Computed values

With vdW-DF-cx, we obtain for Al7P3SbAs3 (P1) (remark: doubtful: it includes the strain energy of another functional's geometry) an excess enthalpy over a mechanical mixture of C2 Al7P3As4 and C2 Al7P3Sb4 of 6.657 meV/atom.